{"compound": "thermal ALD of Ru on Ru(10-15) using sequential pulses of Ru(C6H6)(chd), O3 and H2", "system": "doses: 10 Pa for 2 s then 100 Pa for 10 s then 100 Pa for 10 s, with 5 s purges, chd: 1,3-cyclohexadiene", "method": "a mean-field microkinetic model on RPBE//rev-vdW-DF2 (worse than guessing on published processes)", "remark": "this model missed its lab check; every site acts as a step edge in the model; the precursor already loosens a ligand as it lands; the model has no sink for the precursor's carbon, so any that stays limits growth; the window has gaps", "lower limit of the ALD temperature window (scanned from 50 to 400 °C) [°C]": 75}
{"compound": "Rh-on-Rh(211) thermal ALD with bis(ethylene)(cyclopentadienyl)rhodium dosed before HCOOH in each cycle", "system": "doses: 10 Pa for 2 s then 100 Pa for 10 s, with 5 s purges", "method": "a mean-field microkinetic model on rev-vdW-DF2 (worse than guessing on published processes)", "remark": "this model missed its lab check; every site acts as a step edge in the model; the precursor already loosens a ligand as it lands; the model has no sink for the precursor's carbon, so any that stays limits growth; rests on which adsorbates are assumed to crowd each other; the precursor may go on decomposing, so the real window may end far lower; the film may be impure", "lower limit of the ALD temperature window (scanned from 50 to 400 °C) [°C]": 350}